First-principles data

[r2SCAN+rVV10] (101)-oriented alpha-cristobalite SiO2 with 4.9 Q3 Si-OH surface sites per nm², band of the O-H stretch of OH bonded to Hf (the highest in wavenumber of 3 such; one mode per cell) at the reacting site before the step Hf-O-H* + Hf(NMe2)4 → Hf-O-Hf(NMe2)3* + HNMe2 (earlier: HfCl4 binds at O-H and loses Cl as HCl, then H2O replaces the grafted group's Cl with OH, releasing HCl (three times)), supercell cross-section 1.6 nm²: average interatomic distance in the bonds that stretch = 0.954 Å, longitudinal Cartesian force constant between the bonded atoms = 53.3 eV/Å²